{"compound": "hexagonal CaAg3Ga2 intermetallic", "space_group": "P6/mmm", "system": "neutral gallium-on-silver antisite defect (Ga_Ag), 36 atoms per supercell", "method": "optB88-vdW", "density of states within about 0.4 eV of the Fermi level [states/eV per atom]": 0.405}
{"compound": "rhombohedral Sc4Pt2Zn intermetallic", "space_group": "R-3m", "system": "scandium-site zirconium (Zr_Sc) (11-fold site), 1 of 16 replaced", "method": "HSE06 hybrid DFT", "density of states within about 0.4 eV of the Fermi level [states/eV per atom]": 0.512}
{"compound": "orthorhombic CaAgGe2 (calcium silver germanide)", "space_group": "Pnma", "system": "calcium-site hafnium (Hf_Ca), 1 of 8 replaced", "method": "rev-vdW-DF2", "density of states within about 0.4 eV of the Fermi level [states/eV per atom]": 0.263}
{"compound": "monoclinic Sc2V3O8 (scandium vanadium oxide)", "space_group": "C2/m", "system": "oxygen-site chlorine (Cl_O) (next to 1 Sc and 2 V), 1 of 16 replaced", "method": "r2SCAN meta-GGA", "remark": "doubtful: the average over energy may be far from the value at the Fermi level itself, and can even change the other way", "density of states within about 0.4 eV of the Fermi level [states/eV per atom]": 0.256}
{"compound": "Cs2NbClI5", "space_group": "I4mm", "method": "r²SCAN+SOC", "density of states within about 0.4 eV of the Fermi level [states/eV per atom]": 0.750}
{"compound": "tetragonal Co2NiCuAl4 intermetallic", "space_group": "P4mm", "method": "r2SCAN meta-GGA", "density of states within about 0.4 eV of the Fermi level [states/eV per atom]": 0.329, "spin polarisation near the Fermi level [%]": 23.67, "largest spin moment on one atom [μB]": 0.533}
{"compound": "Hf4Bi2SbP", "space_group": "P-3m1", "method": "DFT-LDA", "density of states within about 0.4 eV of the Fermi level [states/eV per atom]": 0.326}
{"compound": "MnPdTe2", "space_group": "R3m", "system": "Bi substituting for Te (next to 3 Mn and 1 Pd), 1 in 14", "method": "r2SCAN meta-GGA", "density of states within about 0.4 eV of the Fermi level [states/eV per atom]": 0.483, "spin polarisation near the Fermi level [%]": 19.55, "net spin moment of the cell [μB]": 25.71, "largest spin moment on one atom [μB]": 4.134}
{"compound": "Hf3Cr2Mn7", "space_group": "C2/m", "system": "neutral Hf vacancy (16-fold site), 36-atom cell", "method": "BEEF-vdW", "density of states within about 0.4 eV of the Fermi level [states/eV per atom]": 1.283, "spin polarisation near the Fermi level [%]": 7.15, "net spin moment of the cell [μB]": 6.479, "largest spin moment on one atom [μB]": 0.779}
{"compound": "hexagonal Ti2W2AlC3 (titanium tungsten aluminum carbide)", "space_group": "P63mc", "method": "TPSS", "density of states within about 0.4 eV of the Fermi level [states/eV per atom]": 0.290}
{"compound": "orthorhombic Hf3Ti2W intermetallic", "space_group": "Cmmm", "method": "HSE06 hybrid DFT", "density of states within about 0.4 eV of the Fermi level [states/eV per atom]": 0.890}
{"compound": "Ta7Nb5", "space_group": "Cmmm", "system": "V substituting for Nb (site 3 of 3), 1 in 10", "method": "DFT (PBEsol)", "density of states within about 0.4 eV of the Fermi level [states/eV per atom]": 1.362}
{"compound": "trigonal ScZr3Zn8 intermetallic", "space_group": "P3m1", "system": "neutral scandium-on-zirconium antisite defect (Sc_Zr) (next to 12 Zn and 4 Zr), 36 atoms per supercell", "method": "SG4", "density of states within about 0.4 eV of the Fermi level [states/eV per atom]": 0.946}
{"compound": "Ti3Bi", "space_group": "C2", "system": "neutral Ti interstitial, 32-atom cell", "method": "MVS", "density of states within about 0.4 eV of the Fermi level [states/eV per atom]": 0.969}
{"compound": "hexagonal Ru4Pt intermetallic", "space_group": "P63/mmc", "system": "platinum-site gold (Au_Pt), 25% Au-doped", "method": "r2SCAN meta-GGA", "density of states within about 0.4 eV of the Fermi level [states/eV per atom]": 0.907}
{"compound": "monoclinic Ag6Al intermetallic", "space_group": "C2/m", "system": "silver-site gold (Au_Ag) (next to 11 Ag and 1 Al), 1 of 24 replaced", "method": "DFT (PBEsol)", "density of states within about 0.4 eV of the Fermi level [states/eV per atom]": 0.273}